DFT results

## Ti2MnIn (space group Fm-3m)
r2SCAN results
net moment: 0.2 μB/atom

## NiTiTe2 (space group P-3m1)
r2SCAN+rVV10 results
net moment: 0.0 μB/atom